Calculated properties

With revPBE, we obtain for cubic ordered ZnSe0.75S0.25 (P-43m) (remark: doubtful: it includes the strain energy of another functional's geometry) a ΔE_mix vs. F-43m ZnS and F-43m ZnSe of 7.247 meV per atom.